Computed values

- Ti2Mn2GeAs (space group No. 26): r²SCAN average volume per atom 14.9 Å^3/atom
- ordered LiBaMgAlGe0.5Si0.5N4 (space group No. 81): r²SCAN average volume per atom 12.6 Å^3/atom
- BiSc3Ge6Te12 (space group P-1): r²SCAN average volume per atom 30.1 Å^3/atom
- MgHfF6 (space group No. 225): HSEsol average volume per atom 15.5 Å^3/atom
- Mg3Pd4Si (space group No. 123): r²SCAN average volume per atom 15.3 Å^3/atom
- Pb6Zr15N10 (space group No. 164): r²SCAN average volume per atom 16.5 Å^3/atom
- Hf3C2S (space group P63/mmc): r²SCAN average volume per atom 14.1 Å^3/atom
- TlBi4V5W4O32 (space group No. 1): r²SCAN+rVV10 average volume per atom 12.7 Å^3/atom